DFT results

a vacancy of Ti in amorphous Ti35Al15N50, mean over sites
functional: PBEsol on r2SCAN geometries
remark: not checked against measurements; a learned potential made the glass; sites were chosen for an easy hop of the host's atom
energy barrier for a neighboring Ti atom to hop into the vacancy: 0.64 eV

a vacancy of Ti in amorphous TiB2, mean over sites
functional: r²SCAN
remark: not checked against measurements; a learned potential made the glass; sites were chosen for an easy hop of the host's atom
energy barrier for a neighboring Ti atom to hop into the vacancy: 1.72 eV